Within DFT-r2SCAN, orthorhombic BaAu2NbS4 (space group I222, #23) is found to have a largest local moment of 0.50 μ_B, a magnetization of 0.00 T and an energy change from FM to the most stable non-FM ordering of -39 meV per magnetic atom.

BaFeCoAs2 (space group I-4m2) was studied in DFT-r2SCAN, where its magnetic moment equals 0.00 μB per atom.

orthorhombic TiGeRuO6 (space group Pmn2_1, #31) was studied in DFT-r2SCAN, where its calculated energy band gap equals 0.45 eV.

CoGa6O (space group P21/c) was studied in DFT-r2SCAN, where its ΔEf equals -0.46 eV per atom.

rhombohedral LaCoSi2(10-17) surface (space group R-3m, #166) (non-spin-polarized) was studied in DFT-r2SCAN, where its surface energy per unit area equals 1.47 J m-2.

orthorhombic Tc2MnB(130) surface (space group Cmcm, #63) was studied in DFT-r2SCAN, where its work function Φ equals 4.68 eV.

Ta3BC2 (space group I41/amd) was studied in DFT-r2SCAN, where its shear modulus of elasticity equals 205.7 GPa and its modulus of elasticity in tension equals 508 GPa.

Within DFT-HSE06, monoclinic Mg3MnScN4 (space group P2/c, #13) is found to have a volume per atom of 11.9 Å^3/atom.